monoclinic As2Te3, Mg_i; HSE (remark: the guest may have taken a host atom's site); distance from the Mg atom to its nearest neighbour, As (charge 0) 2.58 Å